a free-standing (110)-cut membrane of rutile-structured TiO₂ (P42/mnm) comprising 6 cationic layers (2×1 cell, bare, 1 Be_Ti + 1 V_O per 38 Å² cell, dopants in the second cation layer) was studied in LDA on r2SCAN+rVV10 geometries (remark: the same calculation in r2SCAN+rVV10 missed its lab check), where its segregation energy from the film's middle (negative if favorable) equals 0.259 eV per Be.